First-principles data

Compound & Space group & System & Functional & AMSET-calculated n-type mobility at room temperature along the axis with the second-highest mobility [cm2/V·s] & POP share of the total electron scattering rate at room temperature (pure crystal) [%] & 1/τ$_{POP}$ (electrons, pure crystal, 300 K) [per ps] & AMSET-calculated mobility at room temperature for an electron concentration of 10¹⁹ cm⁻³ [cm2/V·s] & Electrical conductivity σ calculated with AMSET for 10¹⁹ cm⁻³ electron doping at room temperature [S/cm] & Peak n-type thermoelectric power factor S²σ at room temperature along the most favorable axis, from AMSET [μW/(cm K²)] \\
\hline
cubic Lu$_4$C$_3$ & I-43d & temperature: 300, carriers: electrons, doping: 19 & r2SCAN & 128 & 88 & 37.1 & 189 & 302 & 22.5 \\